- ordered W0.5Mo0.5Se0.5Te1.5 (space group P3m1), I-on-Te substitution (ITe) (site 2 of 3), 1 in every 12 substituted: DFT (LDA) (remark: doubtful: it includes the strain energy of another functional's geometry) substitution energy 0.6 eV
- GeCr2SiTe6 (space group R3), sheet, 1 layer: DFT (LDA) ionization energy 5.0 eV